Simulation summary

Q: What does an optimally tuned hybrid (PBE-based, with a spin-orbit correction) give for Li₂Cd₂S₃ in No. 166?
A: The theoretical smallest vertical gap minus fundamental gap at the optimally tuned hybrid level is 0.18 eV.

Q: What does an optimally tuned hybrid (PBE-based, with a spin-orbit correction) give for α-LiGaO₂ in No. 166?
A: The theoretical smallest vertical gap minus fundamental gap at the optimally tuned hybrid level is 0.20 eV.

Q: What does an optimally tuned hybrid (PBE-based, with a spin-orbit correction) give for wurtzite ZnS?
A: The theoretical smallest vertical gap minus fundamental gap at the optimally tuned hybrid level is 0.00 eV.

Q: What does an optimally tuned hybrid (PBE-based, with a spin-orbit correction) give for Na₃LiCd₄Al₄P₈ in No. 1?
A: The theoretical smallest vertical gap minus fundamental gap at the optimally tuned hybrid level is 0.00 eV.